DFT results

When an antimony-on-tellurium substitution in sphalerite ZnTe is calculated with DD-RSH-CAM, the distance from the Sb atom to its nearest neighbour, Zn (charge +1) is 2.62 Å, the displacement of the Sb atom from the lattice site (charge +1) is 0.07 Å, the distance from the Sb atom to its nearest neighbour, Zn (charge 0) is 2.57 Å and the displacement of the Sb atom from the lattice site (charge 0) is 0.06 Å.

When the reaction SiH2(g) + H* → SiH3* (insertion in a surface bond) at a surface Si atom at a step's edge on H-covered Si(001)-2×1 with unrebonded SB steps (4.73 nm² cell) is calculated with ωB97M-V//r2SCAN+rVV10 with a CCSD(T) cluster correction (remark: not checked against measurements; a structure isn't fully relaxed), the adsorption energy before reaction (negative if bound) is -0.86 eV and the reaction energy (from the separated reactants to the product) is -2.61 eV.

We ran transition-state theory on PBEsol on a molybdenum adatom on rhodium (110) (remark: the same calculation in r2SCAN+rVV10 missed its lab check on barriers; the adatom is metastable, as it's lower once it enters or rearranges the surface; the prefactor is assumed, and may be tenfold off) and found that its rate per path of exchange with a surface atom (25 °C) is 58000 s⁻¹, its rate per path of exchange with a surface atom (100 °C) is 1.9e+06 s⁻¹, its rate per path of exchange with a surface atom (250 °C) is 1e+08 s⁻¹ and its rate per path of exchange with a surface atom (400 °C) is 9.1e+08 s⁻¹.

We ran ωB97M-V//ωB97X-D3(BJ) on an intermediate of the gas-phase oxidative addition Rh(MeCp) + Si2H6 → Rh(MeCp)(SiH3)2 (triplet, with both the old and the new bonds) (remark: not checked against measurements) and found that its enthalpy at 298 K relative to the separated reactants is -126.9 kJ/mol.

We ran rev-vdW-DF2 on NH₃(ads) → NH₂(ads) + H(ads) on the Mo(111) surface and found that its N-H distance in the transition state (breaking bond) is 1.39 Å, its magnitude of the transition state's imaginary frequency (rigid slab) is 1304 cm-1, its net Bader charge on the adsorbate in the transition state is -0.38 e and its zero-point correction to the forward barrier is -0.18 eV.

When B in place of one Ti atom 0.2 Å below the TiN(100) surface (B relaxes off the site) is calculated with BEEF-vdW on rescaled rev-vdW-DF2 geometries (remark: the same calculation in rev-vdW-DF2 missed its lab check on pure metals; run without spin, though it may be magnetic; reference state: run without spin, though it may be magnetic), the segregation energy (from the like site 4.2 Å deep, negative if this site is favored) is -0.29 eV.

When the reaction Ru(tmm)(CO)3 → Ru(tmm)(CO)2* + CO (Ru(tmm)(CO)3 = tricarbonyl(trimethylenemethane)ruthenium) at a full inhibitor layer of bis(dimethylamino)dimethylsilane (bound by SiMe2(NMe2)2 + H* → SiC4H12N* + C2H7N; 1.9 per nm²), less one molecule per cell, on non-crystalline RuO₂ skin on Ru(0001) carrying 3.8 OH groups per nm² (native oxide of ruthenium, modelled) (1.57 nm² cell, gas at 10 Pa) is calculated with transition-state theory on optB88-vdW//r2SCAN+rVV10 (remark: not checked against measurements; an unconfirmed saddle; its electronic state is in doubt; one patch of a glass that a learned potential made; with estimated vibrations), the log10 of the rate constant of the reaction from the adsorbed state in s⁻¹ (250 °C) is -1.8.

We ran CCSD(T)//ωB97X-D3(BJ) on the dissociative (e,2e) reaction of gas-phase ZnCl leading to Cl⁺ and atomic Zn (remark: not checked against measurements) and found that its thermochemical threshold energy at 0 K is 15.01 eV.